r2SCAN with a full core hole run on amorphous Ga-Zn-O with Ga:Zn = 5:1, O atom (neighbours Ga at 1.82 Å (which has 4 O), Ga at 1.84 Å (4 O), Zn at 2.00 Å (4 O)), quenched structure 7, no defects, broadening of 1 eV, energy axis shifted so the ZnO peak matches experiment (remark: not checked against measurements; a learned potential made the glass) finished: peak cross-section of the O K-edge absorption (1st of 2 peaks) = 1.27 Mb, peak cross-section of the O K-edge absorption (2nd of 2 peaks) = 0.86 Mb
r2SCAN with half a core hole run on amorphous In-Ga oxide (In:Ga = 1:5), O atom (neighbours Ga at 1.84 Å (which has 4 O), Ga at 1.88 Å (5 O), Ga at 2.07 Å (5 O)), defect-free, quenched sample 1, 1 eV broadening, energy scale calibrated to ZnO's measured peak (remark: not checked against measurements; a learned potential made the glass) finished: peak cross-section of the O K-edge absorption (1st of 4 peaks) = 0.97 Mb, peak cross-section of the O K-edge absorption (2nd of 4 peaks) = 1.23 Mb, peak cross-section of the O K-edge absorption (3rd of 4 peaks) = 0.88 Mb, peak cross-section of the O K-edge absorption (4th of 4 peaks) = 0.54 Mb
r2SCAN with a full core hole run on low-density non-crystalline InGaZnO4 (mass density 5.24 g/cm³), O atom (neighbours Ga at 1.81 Å (which has 4 O), Ga at 1.84 Å (4 O), Zn at 2.01 Å (4 O)), quenched structure 8, no defects, broadening of 1 eV, energy axis shifted so the ZnO peak matches experiment (remark: not checked against measurements; a learned potential made the glass) finished: peak cross-section of the O K-edge absorption (1st of 2 peaks) = 1.35 Mb, peak cross-section of the O K-edge absorption (2nd of 2 peaks) = 0.42 Mb
LAK with a full core hole on r2SCAN geometries run on amorphous In-Ga-O with In:Ga = 1:1, O atom (neighbours Ga at 1.89 Å (which has 4 O), Ga at 1.89 Å (4 O), Ga at 1.98 Å (5 O)), quenched structure 7, no defects, broadening of 1 eV, energy axis shifted so the ZnO peak matches experiment (remark: not checked against measurements; a learned potential made the glass) finished: peak cross-section of the O K-edge absorption (1st of 2 peaks) = 1.26 Mb, peak cross-section of the O K-edge absorption (2nd of 2 peaks) = 0.88 Mb